compound	space group	case	method	remark	result
Be2Si2P3As	C2	Sn substituting for Si, 1 in 16	HSE	-	lattice parameter along the a axis 11.55 Å; cell length b 5.177 Å; length of lattice vector c 5.180 Å; ⟨d⟩ from the doped site to its 4 NNs 2.484 Å; relative variation of the volume per atom 1.193 %
monoclinic Sn4Ge6SiC	Cm, No. 8	-	r²SCAN	-	density of states within about 0.4 eV of the Fermi energy 0.103 states/eV per atom; shear modulus (VRH average) 43.59 GPa; aggregate Young's modulus Y (VRH) 107.3 GPa; mixing enthalpy with respect to Imm2 Sn2Ge3C and Imm2 Sn2Ge3Si 9.769 meV atom⁻¹; Poisson's ratio (Hill) 0.231; longitudinal sound velocity vl (polycrystalline) 4.769 km/s
orthorhombic Pb3SeTe2	Pmmn, No. 59	(100) slab, film thickness 8.9 Å	HSE	-	calculated band gap 1.40 eV
monoclinic MnPd4Pt	C2/m, No. 12	-	BLYP	not the ground state	density of states within about 0.4 eV of the Fermi energy 1.119 states/eV per atom; spin polarization around the Fermi energy 17.97 %; max. atomic spin moment ms 3.883 μB
Hf4Co2SnSb	P-1	-	r²SCAN	-	crystallographic density Dx 11.51 g/cm³; average distance from each atom to its closest neighbor 2.587 Å; lattice parameter along the a axis 6.766 Å; cell length b 6.767 Å; length of lattice vector c 8.107 Å; Sn–neighbour distance averaged over the 9 closest atoms 2.905 Å
monoclinic GdBiO4	P21/c, No. 14	-	SevenNet-l3i5 (machine-learned potential)	without LO-TO splitting	highest Γ-point phonon frequency 613 1/cm
tetragonal Mg5Pt3	I4/mcm, No. 140	(101) slab, film thickness 7.0 Å	r2SCAN+SOC	doubtful	density of states within about 0.2 eV of the Fermi energy 0.352 states/eV per atom
orthorhombic BaSr2Pd	Cmcm, No. 63	(001) slab, film thickness 10.4 Å	r²SCAN	-	work function 2.48 eV
tetragonal CaMoO4	I41/amd, No. 141	neutral vacancy on the calcium sublattice, 48-atom simulation cell, with respect to the elemental phases	GGA-PBEsol	-	E_f 11.67 eV
monoclinic MgZnSe2	Cm, No. 8	-	DD-r2SCANH	-	calculated largest spacing between adjacent energy levels near the Fermi level 3.415 eV; calculated HOMO-LUMO gap 3.415 eV
orthorhombic BaIrO2	Cmcm, No. 63	-	vdW-DF-cx	-	density of states within about 0.4 eV of the Fermi energy 0.335 states/eV per atom
tetragonal Sr2Pd4Zn3Al	P-4m2, No. 115	neutral vacancy on the palladium sublattice (site 1 of 3), calculated in a cell of 30 atoms	HSE	-	density of states within about 0.4 eV of the Fermi energy 0.327 states/eV per atom